Computed values

## Cu$_3$La$_2$Ge in Fmmm, point defect $\mathrm{Vac_{Cu}}^{0}$ (site 2 of 2), 36-atom cell, from the pure elements
rev-vdW-DF2 results
remark: doubtful: it includes the strain energy of another functional's geometry
defect formation energy: 0.9 eV

## ordered Ga$_{2.5}$Al$_{1.5}$N$_3$As in P3m1, point defect $\mathrm{Vac_{N}}^{0}$ (site 3 of 6), 48-atom cell, from the pure elements
HSE06 results
remark: doubtful: it includes the strain energy of another functional's geometry
defect formation energy: 1.3 eV

## TaSc$_8$ in I4/mmm, point defect $\mathrm{Vac_{Sc}}^{0}$ (next to 11 Sc and 1 Ta), 27-atom cell, Ta-rich
rev-vdW-DF2 results
remark: doubtful: it includes the strain energy of another functional's geometry
defect formation energy: 1.9 eV

## BiSF in Pnma, point defect $\mathrm{H_{i}}^{0}$, 24-atom cell, from the pure elements
LDA results
remark: doubtful: it includes the strain energy of another functional's geometry
defect formation energy: 1.0 eV

## Ba4SbTe2Br in I4/mmm, neutral Sb vacancy, 40-atom cell, from the pure elements
r²SCAN results
remark: doubtful
defect formation energy: 3.6 eV

## BiCaBaBr in R$\bar{3}$m, point defect $\mathrm{Br_{Bi}}^{0}$, 32-atom cell, from the pure elements
HSE06 results
remark: doubtful: it includes the strain energy of another functional's geometry
defect formation energy: 1.0 eV

## Sc$_2$Te$_3$ in C2/m, point defect $\mathrm{Sc_{i}}^{0}$, 30-atom cell, Te-rich
LDA results
remark: doubtful: it includes the strain energy of another functional's geometry
defect formation energy: 1.4 eV

## Hf3Zr3CoSb2 in P-62m, neutral Sb vacancy, 27-atom cell, from the pure elements
r2SCAN+SOC results
remark: doubtful: it includes the strain energy of another functional's geometry
defect formation energy: 4.4 eV

## Al$_4$Ga$_2$N$_3$As$_3$ in P3m1, point defect $\mathrm{Vac_{N}}^{0}$ (next to 4 Al), 36-atom cell, from the pure elements
optB88-vdW results
remark: doubtful: it includes the strain energy of another functional's geometry
defect formation energy: 3.4 eV

## YRh2Zn3 in P6/mmm, neutral Rh vacancy, 36-atom cell, from the pure elements
HSE06 results
remark: doubtful: it includes the strain energy of another functional's geometry
defect formation energy: 1.7 eV

## InSb$_3$S$_2$Te$_4$ in P1, point defect $\mathrm{Vac_{Sb}}^{0}$ (site 2 of 3), 30-atom cell, from the pure elements
HSE06+D3(BJ) results
remark: doubtful: it includes the strain energy of another functional's geometry
defect formation energy: 2.1 eV

## ordered Ga$_{0.875}$Al$_{0.125}$As$_{0.875}$Sb$_{0.125}$ in R3m, point defect $\mathrm{Sb_{Ga}}^{0}$ (site 3 of 7), 48-atom cell, from the pure elements
HSE06 results
remark: doubtful: it includes the strain energy of another functional's geometry
defect formation energy: 2.9 eV

## V$_2$CS in R$\bar{3}$m, point defect $\mathrm{Va_{S}}^{0}$, 28-atom cell, from the pure elements
PBEsol results
defect formation energy: 2.3 eV

## Al$_3$Ga$_3$InSb$_7$ in Imm2, point defect $\mathrm{Vac_{Ga}}^{0}$ (site 1 of 3), 28-atom cell, from the pure elements
PBEsol results
defect formation energy: 2.3 eV

## ScFe2CP in Cmcm, neutral Fe vacancy, 30-atom cell, from the pure elements
PBEsol results
defect formation energy: 2.6 eV

## Ti3SiGe2 in P63/mmc, neutral Ti vacancy (next to 6 Ge), 36-atom cell, from the pure elements
HSE06 results
remark: doubtful: it includes the strain energy of another functional's geometry
defect formation energy: 3.6 eV

## AlIn$_5$As$_4$Sb$_2$ in P1, point defect $\mathrm{Al_{As}}^{0}$ (site 2 of 4), 24-atom cell, from the pure elements
HSE06 results
remark: doubtful: it includes the strain energy of another functional's geometry
defect formation energy: 2.7 eV

## InGa4Al3N8 in Cm, neutral N vacancy (site 2 of 8), 32-atom cell, from the pure elements
r2SCAN+rVV10 results
remark: doubtful: it includes the strain energy of another functional's geometry
defect formation energy: 5.7 eV

## WNb$_6$C$_2$N$_5$ in P1, point defect $\mathrm{N_{C}}^{0}$ (next to 6 Nb), 28-atom cell, from the pure elements
BEEF-vdW results
remark: doubtful: it includes the strain energy of another functional's geometry
defect formation energy: -1.7 eV

## ScInO3 in R3, neutral O vacancy (site 1 of 2), 40-atom cell, from the pure elements
MACE-MPA-0 (machine-learned potential) results
defect formation energy: 5.0 eV

## RhNb$_8$ in I4/mmm, point defect $\mathrm{C_{i}}^{0}$, 27-atom cell, Rh-rich
PBEsol results
defect formation energy: -0.2 eV

## Ga$_2$NiRhSr in I$\bar{4}$m2, point defect $\mathrm{C_{i}}^{0}$, 25-atom cell, from the pure elements
PET-OMAD-S (machine-learned potential) results
defect formation energy: 2.0 eV

## xieite (Cr$_2$FeO$_4$), point defect $\mathrm{Vac_{Cr}}^{0}$, 42-atom cell, from the pure elements
PBEsol results
defect formation energy: 0.2 eV

## ZnMg$_5$ in R32, point defect $\mathrm{Vac_{Zn}}^{0}$, 48-atom cell, Zn-rich
OFR2 results
remark: doubtful: it includes the strain energy of another functional's geometry
defect formation energy: 0.8 eV

## GaAu$_2$Sr$_5$ in Fmmm, point defect $\mathrm{Vac_{Sr}}^{0}$ (9-fold site), 32-atom cell, from the pure elements
r2SCAN-L results
remark: doubtful: it includes the strain energy of another functional's geometry
defect formation energy: 1.3 eV

## VMnCsCl$_6$ in P312, point defect $\mathrm{Cu_{i}}^{0}$, 27-atom cell, from the pure elements
PBEsol results
defect formation energy: 0.7 eV

## SnPtS4 in P3m1, neutral Ar interstitial, 24-atom cell, from the pure elements
SCAN results
remark: doubtful: it includes the strain energy of another functional's geometry
defect formation energy: 2.5 eV

## AlNb$_3$C$_2$N$_2$ in P3m1, point defect $\mathrm{N_{C}}^{0}$ (site 1 of 2), 32-atom cell, from the pure elements
OFR2 results
remark: doubtful: it includes the strain energy of another functional's geometry
defect formation energy: -2.0 eV

## Pt2Pd5 in C2/m, neutral Pd vacancy (next to 6 Pd and 6 Pt), 28-atom cell, Pd-rich
HSE06 results
remark: doubtful: it includes the strain energy of another functional's geometry
defect formation energy: 1.1 eV

## In$_2$B$_2$PAs$_3$ in Cm, point defect $\mathrm{Vac_{B}}^{0}$ (site 1 of 2), 32-atom cell, from the pure elements
r²SCAN results
defect formation energy: -1.1 eV

## GaMg$_3$Ca$_2$ in R$\bar{3}$m, point defect $\mathrm{Ga_{Mg}}^{0}$, 24-atom cell, from the pure elements
TM results
remark: doubtful: it includes the strain energy of another functional's geometry
defect formation energy: -0.6 eV

## IrLaSbO in P4/nmm, point defect $\mathrm{Sb_{Ir}}^{0}$, 32-atom cell, from the pure elements
HSE06 results
remark: doubtful: it includes the strain energy of another functional's geometry
defect formation energy: 2.3 eV